Calculated properties

At the optB88-vdW level, monoclinic W2VSe6 in Cm, monoclinic (remark: doubtful: it includes the strain energy of another functional's geometry) shows a formation enthalpy of -0.6 eV atom⁻¹.

At the rev-vdW-DF2 level, orthorhombic CIP in Pmmn, orthorhombic shows a formation enthalpy of 0.9 eV atom⁻¹.

At the DFT-HSE06 level, tetragonal Cs4RbAuO2Se in P4/mmm, tetragonal shows a formation enthalpy of -1.0 eV atom⁻¹.

At the DFT-r2SCAN level, ScCu2O4 in I41/a shows a formation enthalpy of -1.8 eV atom⁻¹.